DFT results

We ran GGA-PBEsol on Y3FeAl3Sn2 (space group P-62m) and found that its DOS within ~0.4 eV of E_F is 0.530 states/eV per atom.